Cu3 O1 in No. 162
functional: hybrid DFT (HSE06)
lowest optical phonon at the zone centre (negative if imaginary): 104.0 cm⁻¹

hexagonal close-packed ruthenium metal, +3% uniaxial deformation along [0001]
functional: EAM (force field)
remark: without LO-TO splitting
highest zone-center phonon: 349 cm-1